Computed values

Crystal & Symmetry & Case & Functional & Result \\
\hline
KCuS & Cmcm & - & DFT-r2SCAN & frequency of the lowest Γ-point optical mode (negative values denote imaginary frequencies) 64.40 cm⁻¹; average κL at room temperature 4.566 W/m-K; average lattice thermal conductivity of the isotopically pure crystal at room temperature 4.674 W/m-K \\
calcite-type gallium borate & - & uniaxial [0001] strain of +0.8% & PET-MAD-S 1.6 (machine-learned potential) & ΔE vs. the undeformed cell 0.439 meV/atom; uniaxial stress (tension positive) 2.011 GPa \\
Mg2NiN2 & C2/m & +1.5% (001) biaxial strain & r2SCAN+rVV10 & volume per atom 12.0 Å3/atom \\
wurtzite boron arsenide & - & at a pressure of 4 GPa & DFT-r2SCAN & relative volume change -2.626 % \\
BaSrGe2O6 & Fm-3m & - & DFT-PBEsol & enthalpy of formation -2.26 eV per atom \\
Li2Au2TiS4 & I-42m & - & DFT-PBEsol & static relative permittivity 9.9 \\
ordered Ga1.5Al0.5NP & Cm & - & DFT-HSE06 & theoretical minimum direct band gap 0.957 eV; directional harmonic mean hole mass ⟨1/mh*⟩⁻¹ 0.384 m₀ \\
TiVWN3 & P-6 & - & MACE-MPA-0 (machine-learned potential) & elastic tensor component C44 137.7 GPa; Poisson's ratio (Voigt–Reuss–Hill average) 0.297; vL (polycrystal) 8.035 km s⁻¹; vt (polycrystal) 4.319 km s⁻¹; ΘD (elastic) 678.3 K \\